DFT results

orthorhombic Hf3NbC4 in Cmmm, orthorhombic
functional: r2SCAN
C_abs/V of a small sphere in water (400–700 nm): 11 μm²/μm³
C_abs/V of a small sphere in water (700–1350 nm): 11 μm²/μm³

hexagonal Th2NbB6C3 in P6/mmm, hexagonal
functional: r2SCAN
real part of the dielectric function at 633 nm: 1.7
imaginary relative permittivity (2nk) at 633 nm: 17

orthorhombic Sr5Si6 in Cmmm, orthorhombic
functional: r2SCAN
L* (CIELAB colour): 62
color coordinate a*: 0.00
CIELAB b*: -9
CIE 1976 a,b chroma: 9

tetragonal Mg6RhAg in I4/mmm, tetragonal
functional: r2SCAN
volume: 19.1 Å³/atom

monoclinic K3Tb2SbTe6 in C2/m, monoclinic
functional: r²SCAN+rVV10
ΔEf: -1.31 eV/atom

tetragonal SrCuAuGe2 in I-4m2, tetragonal
functional: r2SCAN
compression modulus: 80 GPa

tetragonal BaCu4As3 in P4/mmm, tetragonal
functional: r2SCAN
As 4p orbital occupancy per atom: 4.3
mean energy of the filled arsenic 4p states measured from the Fermi level: -3.27 eV

MgAu4Zn2 in I4/mmm
functional: r2SCAN
real part of the dielectric function at 633 nm: -23
imaginary relative permittivity (2nk) at 633 nm: 17

Sr3Rh7B2 in R-3m
functional: r2SCAN
electric field gradient (EFG) Vzz at boron nuclei: -0.62 ×10²¹ V/m²
ηQ(B): 0.00
B quadrupolar coupling constant CQ (absolute value): 0.604 MHz
maximum boron nuclear quadrupole resonance (NQR) frequency: 0.302 MHz

monoclinic KAlP4O12 in C2/m, monoclinic
functional: r2SCAN
electric field gradient (EFG) Vzz at potassium nuclei: 0.94 ×10²¹ V/m²
ηQ(K): 0.70
K quadrupolar coupling constant CQ (absolute value): 1.36 MHz
maximum potassium nuclear quadrupole resonance (NQR) frequency: 0.737 MHz
electric field gradient (EFG) Vzz at aluminum nuclei: -1.00 ×10²¹ V/m²
ηQ(Al): 0.55

monoclinic KPuSnTe3 in P21/m, monoclinic
functional: r²SCAN+rVV10
Pu-projected spin moment magnitude from a calculation with spin-orbit coupling: 4.78 μ_B
total spin moment M_spin with spin–orbit coupling (SOC): 4.87 μB per formula unit

tetragonal Y5Sb4S in I4/m, tetragonal
functional: r²SCAN+rVV10
intensity reflection coefficient at 450 nm: 37 %
intensity reflection coefficient at 550 nm: 37 %
intensity reflection coefficient at 633 nm: 36 %
intensity reflection coefficient at 650 nm: 36 %